Calculated properties

When YNi4Sn2 [I4/mcm] is calculated with DFT-r2SCAN, the Im ε_inter at ħω = 3 eV is 14 and the Im ε_inter at ħω = 5 eV is 8.2.
When Cr1 Mn2 Na3 Te6 [#12] is calculated with r2SCAN+rVV10, the spontaneous magnetization is 0.40 T and the spin polarisation P(EF) is 97 %.
We ran DFT-r2SCAN on Mg1 Pt1 [#123] and found that its R(450 nm) is 61 %, its R(550 nm) is 61 %, its R(633 nm) is 64 % and its R(650 nm) is 64 %.
When Cr1 Fe1 Sb4 [#10] is calculated with DFT-r2SCAN, the largest sphere-integrated spin magnetic moment is 3.08 Bohr magnetons.
When C₁₅H₁₂ClNO₅ [#2] is calculated with DFT-HSE06, the calculated VBM–CBM gap is 3.35 eV.
When As2 Ba1 O8 Sc1 [#12] is calculated with DFT-r2SCAN, the MFA critical temperature Tc is 210 K, the Weiss temperature is 210 K and the energy span of the magnon dispersion is 407 meV.
When Bi2 Si2 Ti5 [#64] is calculated with DFT-r2SCAN, the silicon electric field gradient (Vzz) is 1.62 ×10²¹ V/m², the (Vxx − Vyy)/Vzz at the Si site is 0.60, the bismuth electric field gradient (Vzz) is 23.4 ×10²¹ V/m², the (Vxx − Vyy)/Vzz at the Bi site is 0.68, the absolute value of eQV_zz/h at the bismuth nucleus is 239 MHz and the Bi NQR frequency ν_NQR (highest line) is 38.3 MHz.
When Al1 Ga1 Nb1 Ti1 [#47] is calculated with DFT-r2SCAN, the electron occupation of the 4p subshell per gallium atom is 2.4, the barycentre of the filled part of the Ga 4p band referenced to the Fermi energy is -3.32 eV, the electron occupation of the 3p subshell per aluminum atom is 2.2 and the barycentre of the filled part of the Al 3p band referenced to the Fermi energy is -3.44 eV.
We ran DFT-r2SCAN on La3Al3Si2 [Cmcm] and found that its cell volume per atom is 25.0 Å3/atom.
We ran DFT-r2SCAN on B2 Co5 P1 [#140] and found that its cell volume per atom is 9.1 Å3/atom.
When Sr2In2Bi2As [C2/m] is calculated with r2SCAN+rVV10, the elastic constant C11 is 81.5 GPa, the elastic constant C12 is 10.1 GPa, the elastic constant C13 is 21.7 GPa, the elastic constant C22 is 67.8 GPa, the elastic constant C23 is 27.7 GPa and the elastic constant C33 is 61.2 GPa.
When Pb4Sn2Ta2O13 [Imm2] is calculated with DFT-r2SCAN, the electron occupation of the 6s subshell per lead atom is 1.8, the occupied Pb 6s band center relative to the valence band maximum is -5.57 eV, the electron occupation of the 6p subshell per lead atom is 1.0, the occupied Pb 6p band center relative to the valence band maximum is -2.93 eV, the electron occupation of the 5s subshell per tin atom is 0.6 and the occupied Sn 5s band center relative to the valence band maximum is -6.44 eV.
When Ag1 O2 Sc1 [#194] is calculated with r2SCAN + SOC, the VB spin splitting is 0.00 meV, the α (VB spin splitting) is 0.00 eV Å, the conduction-band spin splitting is 0.00 meV and the linear spin-splitting coefficient of the conduction band is 0.00 eV Å.
We ran DFT-r2SCAN on Au5 Mg4 Pd1 [#12] and found that its color coordinate L* is 90, its a* is 0.00, its CIELAB b* is 5 and its chroma C* is 5.
When Cd5 S4 Se1 [#160] is calculated with GW (G0W0 from r2SCAN), the calculated VBM–CBM gap is 1.99 eV.
When In1 Rh4 Ti1 Zn2 [#123] is calculated with DFT-r2SCAN, the Im ε_inter at ħω = 3 eV is 21 and the Im ε_inter at ħω = 5 eV is 8.4.